Calculated properties

MgZrO3 (R3c), (11-20) surface by r2SCAN meta-GGA => ionization potential (IP) 6.9 eV